Computed values

At the DFT (PBEsol) level, intergranular diffusion of N in fcc Rh along the (321)[-111] symmetric tilt CSL boundary (Σ7) (remark: the same calculation in r2SCAN missed its lab check) shows an Ea along [-111], with any defect formation energy included of 0.73 eV, an Ea along [1-45], with any defect formation energy included of 0.85 eV, a change in diffusion activation energy from bulk to boundary (direction of lowest activation energy) of -0.66 eV and an activation enthalpy of s·δ·Dgb relative to volume diffusion, lowest-energy direction of -1.58 eV.
At the r2SCAN meta-GGA level, a substitutional nitrogen impurity (N_O) in an amorphous oxide of Ga and Zn in the atomic ratio 1:5 (charge +1, as N bonded to an O, with O bonded to Ga at 1.98 Å, Zn at 2.15 Å, and N bonded to Ga at 1.87 Å, Zn at 1.98 Å, Zn at 2.10 Å) (remark: a learned potential made the glass) shows a length of the O–N bond of 1.505 Å, a highest harmonic vibrational frequency of the defect atoms (host fixed) of 797 cm^-1, a QTAIM charge of that O atom of -0.87 e and a QTAIM charge of that N atom of -0.88 e.
According to r2SCAN meta-GGA, T2-phase B2GeTa5 (after r2SCAN structural relaxation) has a ρ₀λ product along a (constant mean free path approximation) of 18.2 ×10⁻¹⁶ Ω m², a product of bulk resistivity and electron mean free path for current along c, with constant mean free path of 21.6 ×10⁻¹⁶ Ω m² and a resistivity-mean free path product ρλ in the constant-λ approximation (from the orientationally averaged conductivity) of 19.2 ×10⁻¹⁶ Ω m².
According to r2SCAN meta-GGA, an In atom (neighbours O at 2.00, 2.09, 2.10 and 2.11 Å; nearest metal Zn at 3.15 Å; 2.5 Å from the defect) at an O vacancy (charge +1; the missing O was bonded to 1 In, 1 Ga and 2 Zn; nearest metals Ga at 1.8 Å, Zn at 2.2 Å, In at 2.5 Å, Zn at 2.6 Å and Zn at 3.2 Å) in non-crystalline In–Ga–Zn oxide with [In]:[Ga]:[Zn] = 1:1:4 (remark: not checked against measurements; a learned potential made the glass; this method's Ga and In couplings were 30 to 70% too small in two measured radicals; the isotropic part lacks core polarization; this form is never the stable one in HSE06) has a ¹¹⁵In hyperfine tensor average (Axx + Ayy + Azz)/3 of 49.4 MHz, a principal value of A(¹¹⁵In) with the smallest magnitude of 45.6 MHz, a ¹¹⁵In HFCC (intermediate-magnitude principal component) of 46.9 MHz and a strongest principal hyperfine coupling to the indium-115 nucleus of 55.7 MHz.
According to DFT (PBEsol), polar orthorhombic Hf0.5Zr0.5O2 with Ge substituting for 6.25% of the cations (epitaxial constraint: polar phase (111), biaxial strain +2%, orientation of lowest energy for this phase, 1 SQS, Hf15Zr15Ge2O64) (remark: not checked against measurements) has a pseudocubic short-axis length of 5.048 Å, an intermediate pseudocubic lattice parameter of 5.066 Å and a pseudocubic long-axis length of 5.319 Å.
At the PBE0-D3(BJ)//ωB97X-D3(BJ) level, the gas-phase oxidative addition Rh(Me-amd)(CO)2 + NH3 → RhH(Me-amd)(NH2)(CO)2 (Me-amd: N,N'-dimethylacetamidinate) (remark: the same calculation in ωB97M-V missed its lab check on transition metals' reaction enthalpies; a species has a lower, rearranged form) shows an enthalpy of reaction at 298 K of 111.1 kJ mol⁻¹.
According to optB88-vdW//rev-vdW-DF2, the reaction Al(CH3CH(CH2)CH3)2* + Co(tmeda)Cl2* → Al(CH3CH(CH2)CH3)2Cl* + Co(tmeda)Cl* on Al/Co-terminated CoAl(110) (tmeda: tetramethylethylenediamine) (remark: the same calculation in rev-vdW-DF2 missed its lab check; close to its periodic image, so may depend on the cell's size; no saddle, as the path falls straight to the products; the top lies below the separated reactants or products) has a top of the proposed energy profile, referenced to the individually adsorbed reactants of -0.57 eV.
According to r²SCAN on r²SCAN+rVV10 geometries, a Si atom (in Cl5Si2; bonded to 3 Cl and Si) of reacted Si2Cl6 (split into Cl5Si2 (on Cu) and Cl (on Cu)) on bare Cu(111) (coverage 1.14 per nm²) (remark: other products may be lower) has a ground-state partial charge on Si from Bader analysis of 1.88 e, a Si Bader charge (core-hole state, incl. hole charge) of 1.25 e and an adsorbate's uptake of Bader electrons in response to core ionisation (overstates the charge transfer) of 0.72.
According to CCSD(T)//ωB97X-D3(BJ), the SnCl3 + SiH3Cl abstraction channel of the gas-phase SnCl4 + SiH3 reaction (remark: the same calculation in ωB97M-V missed its lab check on activation energies; its basis overbinds saddles with such heavy atoms, so the barrier is probably too low) has a doublet TS enthalpy relative to isolated reactants (T = 298 K) of 16.0 kJ mol⁻¹.
According to r²SCAN on r²SCAN+rVV10 geometries, an unsupported 5-cation-layer (111) slab cleaved from ferroelectric o-HfO2 (Pca21) (top and bottom surfaces each with 1 adsorbed HCl per 45 Å² cell, polar direction c) (remark: not checked against measurements; includes the effect of the field from its faces' net charge) has a slab energy in excess of the bulk crystal and free HCl at 0 K, divided by the total area of both surfaces of 0.840 J m-2, a formation energy relative to monoclinic P21/c bulk and gas-phase HCl at 0 K of 297.2 meV per cation and an average adsorption energy E_ads per HCl molecule, referenced to the clean slab (negative if favourable) of -1.854 eV.
At the HSE06 (partly with r²SCAN force constants) + T-matrix and Boltzmann transport level, a Sc-for-In substitution in GaInO4Zn in R3m (ordered supercell, charge state 0, 1E+20 defects/cc, isotropic average) (remark: the same calculation in r2SCAN missed its lab check; the real, disordered material conducts heat much less well; probably a little high, from the phonon mesh) shows a relative reduction in κph (300 K) of 5.2 % and an excess thermal resistivity at 300 K of 2.2 m K/kW.
At the RPBE//rev-vdW-DF2 level, CH3C(CH2)(CH3)N* dissociation to CH3C(CH3)N* + CH2* on Al3Ta(110)-Al shows a forward barrier Ea,fwd, referenced to the adsorbed reactant of 0.93 eV.